SnSrBaGeN4 (I-4); r²SCAN; cell volume per atom 16.5 Å³ per atom
Al2CuAuTe4 (C2); PET-OMat-S (machine-learned potential); cell volume per atom 29.4 Å³ per atom
LiNa3H12Si8O24 (P1); GGA-PBEsol (remark: doubtful: the cell isn't fully relaxed); cell volume per atom 10.7 Å³ per atom
Ga3AlTeSeS2 (Cm); r2SCAN+D3(BJ); cell volume per atom 24.5 Å³ per atom